[r2SCAN] Al₃ReNb₄(110) (space group I4/mcm, #140): surface energy γ = 2.37 J m⁻²
[r2SCAN] CrB₂(10-14) (space group R-3m, #166): surface energy γ = 2.43 J m⁻²
[r²SCAN+rVV10] InGeS₃ (space group P-31m, #162): Eb (hydrogenic donor) = 26.5 meV, effective donor Bohr radius aD = 25.3 Å, static permittivity εs in the screened Coulomb potential of a point charge = 10.9
[r2SCAN] VNi15Al4 (space group R-3m): magnetic moment = 0.13 μB/atom
[r²SCAN+rVV10] MnNa₂O₃ (space group C2/m, #12): maximum atomic magnetic moment μ_max = 2.53 μB, saturation magnetization = 0.00 T, ferromagnetic stabilization energy relative to the lowest competing magnetic order = -24 meV per magnetic atom
[r2SCAN] BiCrO3 (space group Pnma), (101) surface (remark: may be polar): surface energy γ = 1.10 J m⁻²
[r2SCAN] Zr₂HfO(001) (space group Pnna, #52): workfunction = 3.00 eV
[r2SCAN] Ir₇MgSr₂₄O₄₈ (space group P-1, #2): V/N = 14.2 Å³/atom
[r2SCAN] InMgF₅ (space group C2/c, #15): D_calc = 3.89 g/cm³, decomposition energy ΔEd (compound minus competing phases) = 134 meV per atom, E_coh per atom = 4.33 eV per atom
[G0W0@r²SCAN] Sr4Al6O12Se (space group I-43m), start: r²SCAN: G0W0-corrected r2SCAN minimum direct band gap = 5.42 eV, r2SCAN-based G0W0 direct–fundamental gap difference = 0.00 eV
[r2SCAN] Bi₂Sr₂S₅ (space group P-3m1, #164): r2SCAN high-frequency relative permittivity = 7.48
[r²SCAN+U] La4MgMo2O12 (space group P-1): E_form = -3.12 eV per atom